Simulation summary

[DFT (r2SCAN)] L-Mg2NF: crystallographic density Dx = 3.10 g/cm3, energy above the lowest-energy combination of other phases = 4 meV/atom, E_coh = 4.29 eV per atom [experimental value: density 3.07 g/cm³ (tetragonal, X-ray density, powder X-ray diffraction)]
[DFT (r2SCAN)] CuCrS2 (R3m), (10-17) surface (remark: may be polar): surface energy σ = 0.79 J/m²